1. magnesium scandium sulfide (MgSc3S) [Pm-3m, #221], substitutional manganese on the magnesium site (MnMg), on 1 of 8 sublattice sites: BLYP (remark: doubtful: it includes the strain energy of another functional's geometry) substitutional energy 1.1 eV
2. A15 V3Ge [Pm-3n]: r2SCAN meta-GGA near-Fermi-level density of states (DOS, window half-width ≈ 0.4 eV) 1.196 states/eV per atom
3. MnFe4Co2Ni intermetallic [I4/mmm, #139], neutral manganese on the nickel site (MnNi), relative to the pure elements, supercell of 32 atoms: DFT (PBEsol) E_form 0.1 eV
4. FeZn2 intermetallic [I41/amd, #141], (0 0 1)-oriented surface, film thickness 10.9 Å: HSEsol calculated band gap E_g 0.0 eV
5. Pt5NiGeSi2 [I-4m2]: DFT (PBEsol) lowest optical-branch frequency at the BZ center (negative for an imaginary mode) 61.96 cm-1
6. rubidium potassium gold phosphide (RbK3Au2P2) [Pm, #6], neutral gold on the rubidium site (AuRb), simulation box of 32 atoms: HSE06 hybrid DFT calculated largest gap near E_F 1.542 eV, calculated energy gap between occupied and unoccupied states 1.542 eV
7. TiMo intermetallic [Pmmn, #59]: r2SCAN meta-GGA cell parameter a 3.162 Å, lattice parameter b 4.469 Å, c 9.110 Å, volumetric mass density 7.421 g/cm³, ⟨d_NN⟩ 2.672 Å, shortest nearest-neighbor distance 2.647 Å
8. radium iron tantalum oxide (Ra2FeTaO6) [Fm-3m, #225], neutral vacancy on the iron sublattice (VFe), simulation box of 40 atoms: DFT (PBEsol) (remark: not the ground state; doubtful: the moment doesn't fit the electron count, so bands are partly filled on this k-mesh) cell spin magnetic moment 11.78 μB, maximum spin magnetic moment on a single atom 3.154 μB
9. cobalt titanium sulfide (CoTi2S4) [C2/m, #12], (0 0 1)-oriented surface, film thickness 10.2 Å: DFT-LDA work function Φ 5.1 eV
10. (10-10) Ga5AlN3As3 surface [P31m, #157], film thickness 10.7 Å: r2SCAN meta-GGA surface formation energy -0.2 J m-2
11. cubic CaF2, substitutional niobium on the calcium site (NbCa), on 1 of 8 sublattice sites: B1WC calculated largest gap near E_F 6.548 eV, calculated energy gap between occupied and unoccupied states 1.164 eV, cell spin magnetic moment 1 μB, maximum spin magnetic moment on a single atom 0.773 μB [observed: undoped CaF2 (Fm-3m): band gap 12.0 eV (approximate value)]
12. zirconium rhodium germanide (Zr4RhGe) [I422, #97], substitutional antimony on the germanium site (SbGe), on 1 of 4 sublattice sites: AM05 (remark: doubtful: it includes the strain energy of another functional's geometry) substitutional energy 0.5 eV
13. Ru4Ni3 intermetallic, (100)-oriented film, ~8 Å thick ({221} of the parent cubic lattice), outermost Ru replaced by Rh: HISS near-Fermi-level density of states (DOS, window half-width ≈ 0.2 eV) 0.769 states/eV per atom
14. (1 0 0) Cd2HgS2Te surface [Imm2, #44], film thickness 12.9 Å: DFT (PBEsol) electron affinity χ 4.4 eV
15. Sc3Co2Pd [P4/mmm], (110) surface, 4.4 Å film: DFT (PBEsol) near-Fermi-level density of states (DOS, window half-width ≈ 0.2 eV) 0.921 states/eV per atom, maximum spin magnetic moment on a single atom 0.000 μB
16. Li5NBr2 [Immm, #71], neutral interstitial bromine (Br_i), relative to the pure elements, supercell of 40 atoms: DFT-LDA (remark: doubtful: it includes the strain energy of another functional's geometry) E_form -0.1 eV